Calculated properties

formula & space group & case & method & remark & γ_surf [J/m^2] \\
\hline
FeCo2NiB2 & Fmm2 & (110) surface, 3.6 Å film & PBEsol & - & 2.78 \\
BaSrO2 & P4/mmm & (110) surface, 10.7 Å film & r2SCAN & doubtful: it includes the strain energy of another functional's geometry & 0.39 \\